First-principles data

| Formula | Space group | Functional | Result |
|---|---|---|---|
| PdVTe2 | Pmna, orthorhombic | r2SCAN+rVV10 | electrons per atom (filled shells, Te 5p) 4.3; band centre from the Fermi level (filled shells, Te 5p) -3.25 eV |
| C14H19N7 | P-1, triclinic | r2SCAN+rVV10 | hole mass (at 22° from [10−1]) 6.6 m_e; hole mass (at 13° from [101]) 15 m_e; hole mass (at 19° from [1−10]) 28 m_e |
| CeNiSn3 | Cmmm, orthorhombic | r2SCAN | mean Bader basin volume (Ce) 23.1 Å³; mean Bader basin volume (Ni) 16.4 Å³; mean Bader basin volume (Sn) 26.9 Å³ |
| Fe3ZnGe | R-3m, rhombohedral | r2SCAN | nearest neighbours (Fe–Ge) 2.49 Å; nearest neighbours (Fe–Zn) 2.54 Å |